First-principles data

Sr2PdAl2 (space group No. 15) / r2SCAN / ΔHf -0.49 eV/atom
Cd2GeAs4 (space group Pnma), interstitial F / the study of a defect (r2SCAN, against HSE06's band edges) / defect formation energy at mid-gap under the most favorable growth conditions 0.82 eV / interstitial E_f at EF = Eg/2 (elemental chemical potential) -2.72 eV
(010) Na2ZnS2 surface (space group No. 72) / HSE06, as a correction to r2SCAN+rVV10 / HSE06 ionization potential 5.32 eV / electron affinity χ of the lowest-energy surface calculated with HSE06 1.68 eV
(21-30) Ta2V3Si surface (space group No. 194) / PBEsol / WF 4.01 eV
LaHf2F11 (space group No. 72) / r2SCAN / cell volume per atom 15.6 A^3/atom
CaAs2O6 (space group P-31m) / r2SCAN / calculated density 4.58 g cm⁻³ / signed distance to the hull of all other phases (positive above) -79 meV atom⁻¹ / cohesive energy 4.67 eV/atom
LiRuSb (space group No. 129) / r2SCAN / elastic shear modulus 30 GPa / Young's modulus 77 GPa
MgAs2O6 (space group No. 162) / r2SCAN+U / elastic shear modulus 91 GPa / Young's modulus 228 GPa